Simulation summary

alpha-Al2O3, fluorine–gallium defect pair (F(O)–Ga(Al)), ground-state structure at each charge state q by DD-r2SCAN (remark: not checked against measurements) → lowest principal value of the elastic dipole tensor for q = -1, EF = E_VBM (positive = expansive) 13.1 eV, second-largest principal value of the elastic dipole tensor Pij at q = -1 with the Fermi level at the valence band edge (positive sign for expansion) 27.7 eV, maximum eigenvalue of the elastic dipole tensor Pij for q = -1 and EF = E_VBM (positive = expansive) 31.5 eV